| crystal | system | functional | remark | ΔE‡ relative to the separated reactants [eV] | barrier height measured from the adsorbed state [eV] |
|---|---|---|---|---|---|
| Si0.5Ge0.5(100) surface with each dimer's Si bearing OH and its Ge bearing H, on alternate sides of the dimer row | reaction O-[C3H9Si]* + Ru(EtCp)2 → O-Ru(EtCp)* + [C3H9Si]EtCp (Ru(EtCp)2 = bis(ethylcyclopentadienyl)ruthenium) at a full inhibitor layer of (dimethylamino)trimethylsilane (bound by SiMe3(NMe2) + H* → SiC3H9* + C2H7N; 3.3 per nm²), 1.22 nm² cell | HSE06-D3(BJ)//r2SCAN+rVV10 | not checked against measurements; from a constrained structure, not a true saddle; one random arrangement of the alloy | 6.31 | 6.89 |